[ωB97M-V/C-PCM//B3LYP-D4] aqueous cleavage of the Si-N bond of Si(SiH3)3-NHSiH3 (a cluster model of silicon-rich nitride) by acid hydrolysis with H3O⁺, 3 further explicit waters, etchant at 1 mol/L, associative path (remark: this method missed its lab check; no saddle was found, so a constrained structure stands in for it): ΔG‡(TS1) vs. separated reactants (Si–O formation, 25 °C) = 43.0 kJ mol⁻¹
[optB88-vdW//rev-vdW-DF2] splitting of surface-bound SiH4 into surface-bound SiH3 and one hydrogen adatom on the Si termination of C54-TiSi2(111) precovered with CH3 at an areal density of 10.3 nm⁻², 1.36 nm² cell (remark: the same calculation in rev-vdW-DF2 missed its lab check on clean surfaces' barriers; the surface itself rearranges; the layer has a lower arrangement that the search missed; may include a further rebuilding of the surface): forward activation barrier from the adsorbed reactant = 0.99 eV
[DD-r²SCAN] InGaZnO4 (space group P2/m), W on In's site next to interstitial O, with its cations ordered, on the In site with 6 O neighbours at a mean 2.19 Å, net spin 1 μB at charge +2 and 0 μB at charge +1, in a metastable form at charge +1 (remark: one charge is never the lowest (negative U); such values missed their lab check): emission bandwidth at 0 K for electron capture by a center of charge +2 = 0.46 eV
[RPBE] Mo segregant at the N-terminated Rh(111)/TiN(111) coincidence interface, one solute atom per 1.00 nm², matched at 16:13 surface cells, rotated by 13.9°, TiN strained by -0.4% and -0.4% (remark: the same calculation in r2SCAN missed its lab check; an idealized interface, with no sites tried inside the TiN): effect of solute on work of separation, per solute atom, Rice-Wang (positive = cohesion-enhancing, negative = embrittling), TiN-side fracture surface carrying the solute = 0.78 eV
[r2SCAN] indium zinc oxide (amorphous, 1 In per 5 Zn), In atom (bonded to 5 O and 1 H; to 5 O without the defect; 1.88 Å from the defect) at interstitial H (charge -1; as H on metal; nearest metals Zn at 1.6 Å, In at 1.9 Å, Zn at 2.2 Å, Zn at 3.1 Å and In at 3.2 Å) (remark: not checked against measurements; a learned potential made the glass; usually not the lowest form at this charge; includes a lasting rearrangement of the glass; without the cell's charged background, about 0.2 eV higher per unit of positive charge; with the core hole its sign may differ): ΔEB(In 1s, initial state) with respect to the pristine-film In average = -0.03 eV, initial-state chemical shift of the In 1s XPS binding energy from the same atom's defect-free value = -0.10 eV
[r²SCAN on HSE06 geometries] hafnium dioxide (HfO2) (space group No. 29), yttrium–silicon defect pair (Y_{Hf}–Si_{Hf}), charge 0, spin 1/2, about C1 symmetry, nucleus: Si with 4 O at 1.67 to 1.71 Å, part of the defect, 2.77 Å from the atom with the most spin (remark: a lower, rearranged state exists; the electron may be partly the host's own; the isotropic part lacks core polarization): Fermi-contact hyperfine coupling a for silicon-29 = 2.68 MHz, b(²⁹Si) (A∥ = a + 2b) = -0.36 MHz
[rev-vdW-DF2//r²SCAN+rVV10] SiMe3(NMe2) adsorbed on fluorinated α-Al2O3(1-102), with 8.2 terminal F and 8.2 bridging F per nm², coverage 0.82 per nm², intact (remark: not checked against measurements; the surface is metastable, as it has a lower form; a bond of the surface opens): ΔE_ads (negative means binding) = -2.05 eV
[r2SCAN] interstitial W in a-SiCN:H with 21 at.% H, charge +1, mean over cells' lowest sites (remark: the glass is a bond-switching model; the guest binds to a flaw of the glass in some cells): net Bader charge of W = 1.80 e, total magnetic moment = 1 Bohr magnetons
[r2SCAN] Cu substituting for Mo at the coincidence interface of tetragonal MoSi2(110) with Ta-terminated WC-type TaN(0001), one solute atom per 0.71 nm², matched at 4:9 surface cells, rotated by 0.1°, TaN strained by 2.8% and 2.5% (remark: not checked against measurements; an idealized interface, with no sites tried inside the TaN; the host has moments that may be an artifact; the conductor would break within itself first): E_seg,FS (substitutional site in bulk MoSi2, solute on the MoSi2 fracture surface, negative if favourable) = -3.02 eV
[rev-vdW-DF2] bare Mo(110) surface, band of the skeletal bend at N bonded to two C and two Mo (mixed with the skeletal bend at Mo bonded to 10 Mo and N; one mode per cell) at the reacting site after the step SiH3(NiPr2) → SiH3* + NiPr2*, 1.1 nm² cell (remark: such values missed their lab check in r2SCAN+rVV10; the product may have lower forms): harmonic frequency = 562 cm^-1
[LAK on r²SCAN geometries] amorphous Ga2O3, O atom (bonded to 3 Ga; 2.88 Å from the defect) at interstitial H (charge +1; as a hydroxyl; nearest metals Ga at 2.3 Å, Ga at 2.4 Å, Ga at 2.7 Å, Ga at 2.7 Å and Ga at 3.0 Å) (remark: such values missed their lab check; a learned potential made the glass): C_Q(¹⁷O) = 4.89 MHz
[LAK on r²SCAN geometries] amorphous In-Ga-Zn oxide (In:Ga:Zn = 4:1:1), In atom (with a share of the trapped electrons; neighbours O at 2.10, 2.19, 2.21, 2.34 and 2.50 Å; nearest metal In at 2.74 Å; 2.72 Å from the defect) at interstitial H (charge -1; as a hydroxyl; nearest metals In at 2.6 Å, In at 2.7 Å, In at 2.7 Å, In at 3.0 Å and In at 3.1 Å) (remark: such values missed their lab check, which had only other elements; a learned potential made the glass; it may ionize in a larger cell; metals trap two of the electrons, and in HSE06 such forms are almost never as stable as charge +1; the sign means little, as η is near 1): ¹¹⁵In quadrupolar coupling constant C_Q = 318 MHz, η (EFG) = 0.98
[B2GP-PLYP-D3(BJ)//ωB97X-D3(BJ)] gas-phase dissociative electron attachment e⁻ + GeMe3(NiPr2) → GeMe2(NiPr2) + CH3⁻ (remark: not checked against measurements): thermodynamic energy threshold E_thr at 0 K = 3.26 eV
[RPBE on rescaled r²SCAN geometries] platinum dialuminide (PtAl2) (space group No. 225), freestanding 1.67-nm-thick (100)-oriented thin film, 11 atomic layers, both faces Al-terminated (remark: not checked against measurements): E − E_bulk per atom (0 K, μ of excess atoms set to that of metallic Al) = 0.160 eV atom⁻¹, surface energy per nominal area at 0 K (excess atoms referenced to Al metal) = 1.22 J m⁻²
[rev-vdW-DF2] a 3-atom Nb cluster on monolayer 1T-PtSe2, lowest form found, unreacted with the surface (remark: the same calculation in r2SCAN+rVV10 missed its lab check; rests on an intact structure that is metastable against reacting with the surface): E_f/atom, referenced to the bulk metal = 2.37 eV
[ωB97X-D3(BJ)] vapor-phase ligand metathesis of TaH3F2 with BH3 giving TaH4F and BH2F: new Ta–H bond length in the first product = 1.76 Å, Mayer bond order of the first product's new tantalum–hydrogen bond = 0.97, partial atomic charge (Hirshfeld) on Ta in product 1 = 0.68 e, length of the new boron–fluorine bond in the second reaction product = 1.32 Å, Mayer bond order of the new B-F bond in the second product = 1.21, q(B) (Hirshfeld, second product) = 0.26 e
[transition-state theory on PBEsol] Ag/W(211) (single adatom) (remark: the same calculation in r2SCAN+rVV10 missed its lab check on barriers; the search for paths was incomplete; a saddle lies slightly off the traced path): adatom hop rate per path along the easy diffusion direction at 25 °C = 4.6e+07 s⁻¹, adatom hop rate per path along the easy diffusion direction at 100 °C = 3.4e+08 s⁻¹, adatom hop rate per path along the easy diffusion direction at 250 °C = 3.4e+09 s⁻¹, adatom hop rate per path along the easy diffusion direction at 400 °C = 1.2e+10 s⁻¹
[PBEsol] titanium (Ti) (space group No. 194), kink in the close-packed ledges of alternating A and B character on the (0001) surface plane, unreconstructed, from the vicinal (-1 3 -2 18) surface with kinks 7.2 Å apart and terraces 9.0 Å wide, mean of the A and B steps: drop in kink creation energy on geometry optimisation = 43 meV, broken-bond count per kink (kinked minus straight step, neighbour cut-off 3.41 Å) = 1
[HSE06+D3(BJ)] V_Mo near the a-HfO2/1L-MoS2 interface, 3.1 Å into the monolayer MoS2 from interface 2, at a site bonded to 6 S (remark: one site in one model; not converged with the cell's size; a broken-symmetry spin state; this method missed its lab check): Fermi level at the +4/+3 charge-state crossover, relative to the monolayer MoS2 VBM = 0.36 eV, trap depth ε(+4/+3) below the monolayer MoS2 CBM = 1.76 eV, trap energy ET − EV for the +4/+3 transition, with respect to the a-HfO2 valence band = 1.28 eV, trap level (+4/+3) below EC of a-HfO2 = 4.28 eV, Fermi level at the +3/+2 charge-state crossover, relative to the monolayer MoS2 VBM = 0.63 eV, trap depth ε(+3/+2) below the monolayer MoS2 CBM = 1.49 eV
[DD-PBE0 on HSE06 geometries] indium(III) phosphide (InP), gallium incorporated on the phosphorus sublattice, charge -1, spin 1/2, about C1 symmetry, nucleus: Ga with 4 In at 2.52 to 2.68 Å, part of the defect and with the most spin: ∫(ρ↑ − ρ↓) dV over the atom's Voronoi cell = 0.285 electrons
[r²SCAN with HSE06 band edges] LiNbO3-type lithium metatantalate, interstitial gold atom (remark: a lower state may be missing; spin-orbit coupling matters here, and is left out; less sure for a partly filled d or f shell; a charge may not be stable; the host's gap is unsure; the guest may have taken a host atom's site): (3+/2+) charge transition level above the VBM = 2.14 eV, (3+/2+) charge transition level below the CBM = 3.30 eV, (2+/+) charge transition level above the VBM = 2.20 eV, (2+/+) charge transition level below the CBM = 3.23 eV
[r2SCAN] rhenium (Re) (space group No. 194), F at a vacancy trap site, F next to 3 Re (remark: rough, from a coarse k-mesh): V_rel = 0.0 Å3
[PBEsol on HSE06 geometries] rutile stannic oxide, gallium–gallium defect pair (Ga_{Sn}–Ga_{Sn}), charge -1, spin 1/2, about Cs symmetry, nucleus: Sn with 6 O at 2.04 to 2.18 Å, 2.18 Å from the atom with the most spin: ∫(ρ↑ − ρ↓) dV over the atom's Voronoi cell = -0.006 electrons
[r²SCAN+rVV10] a free-standing (010) film of 2 cation layers cut from polar orthorhombic (Pca21) ZrO2, polar axis c, with 2 × (O replaced by 2 F) on each face per 27 Å² cell (remark: not checked against measurements; it may have no barrier to the lower form; only metastable): film-center polar displacement along the bulk polar direction divided by the bulk polar displacement = 98 %, magnitude of the in-plane relative cation–anion displacement in the middle of the slab = 0.282 Å, magnitude of the cation off-centring relative to the anions, perpendicular to the surface, at the centre of the film = 0.000 Å
[r²SCAN with semicore states] indium zinc oxide (amorphous, 1 In per 3 Zn), In atom (bonded to 6 O at 2.10 to 2.36 Å), defect-free, quenched sample 7 (remark: such values missed their lab check, which had only other elements; a learned potential made the glass): ¹¹⁵In quadrupolar coupling constant C_Q = -188 MHz
[r2SCAN] hafnium diboride (HfB2) (space group No. 191), AlB2-type structure, in tension along [0001], other stresses relaxed (remark: not checked against measurements): engineering strain corresponding to the ideal tensile strength = 32.5 %
[LAK with a full core hole on r²SCAN geometries] amorphous In-Ga oxide (In:Ga = 2:1), O atom (neighbours Ga at 1.90 Å (which has 5 O), Ga at 1.91 Å (4 O), In at 2.25 Å (6 O), In at 2.43 Å (6 O); 3.97 Å from the defect) at an O vacancy (charge +2; the missing O was bonded to 1 In and 2 Ga; nearest metals Ga at 2.1 Å, In at 2.4 Å, Ga at 2.6 Å, In at 3.3 Å and In at 3.3 Å), 1 eV broadening, energy scale calibrated to ZnO's measured peak (remark: not checked against measurements; a learned potential made the glass): O K-edge XANES peak height (absolute cross section, peak 1 of 3) = 0.98 Mb, O K-edge XAS peak cross-section (peak 2 of 3) = 0.94 Mb, O K-edge XANES peak cross-section (peak 3 of 3) = 0.38 Mb
[r²SCAN on HSE06 geometries] aluminium nitride (AlN), vacancy–zirconium defect pair (Va_{Al}–Zr_{Al}), charge +1, spin 3/2, about Cs symmetry, nucleus: N with 2 Al at 1.84 to 1.85 Å and 1 Zr at 1.96 Å, 3.27 Å from the atom with the most spin (remark: the ground state is unsure; the sign means little, as η is near 1): e²Qq/h (¹⁴N) = -1.62 MHz
[r²SCAN+rVV10] polar Pca2_1 Hf0.5Zr0.5O2(111) slab between the (0001) faces of two ruthenium electrodes shorted together, 6 cation planes thick, ordered alloy, hcp Ru strained to fit the film, abrupt single-domain model, polarization counted from cubic fluorite, with Pt in place of the metal of the electrode's first plane at its top interface, polarized away from the top interface (remark: not checked against measurements): out-of-plane electric field in the film (negative when opposite to the polarization) = -1.8 MV/cm
[HSE06 ΔSCF] SiO2/Si0.75Ge0.25(001) system with the in-plane lattice parameter fixed to that of Si, Ge atom (bonded to 3 Si at 2.39 to 2.47 Å; 2.0 Å from the defect's centre; 6.6 Å into the Si0.75Ge0.25 from the interface) at a Ge vacancy (charge -1; spin moment 1 μB; 7.7 Å into the Si0.75Ge0.25 from the interface) in a stack (remark: atoms' shifts narrowly missed their lab check; one small model of the interface; the alloy is an ordered stand-in; the mean of any spin-split line): ΔEB(Ge 2p) with respect to the mean EB inside the Si0.75Ge0.25 without the defect = -0.75 eV
[HSE06 ΔSCF on r²SCAN+rVV10 geometries] (101) surface of α-cristobalite SiO2 with a single-silanol density of 4.9 nm⁻², Sb atom (in C4H9O2Sb; bonded to 2 O, and to O of the surface) of the adsorbed product of the step O-Sb(OEt)2* + H → O-Sb(OEt)(OCHMe)* + H2 (earlier: Sb(OEt)3 binds at O-H and loses OEt as EtOH), coverage 0.61 per nm² (remark: not checked against measurements; the product may have lower forms; less sure, as electrons probably drifted into a level that the hole pulls down): core-level Sb 3d5/2 binding-energy shift (relative to Sb bonded to 3 O in gaseous Sb(OEt)3) = 0.22 eV
[r²SCAN+rVV10//rev-vdW-DF2] Mo(N(CH3)2)4 adsorbed on Si-terminated tetragonal MoSi2(112) precovered with 4.8 I per nm², 1.65 nm² cell (remark: the same calculation in rev-vdW-DF2 missed its lab check on clean surfaces; includes a transfer of charge that depends on the cell, and is probably overstated): binding energy to the surface (negative if bound) = -1.92 eV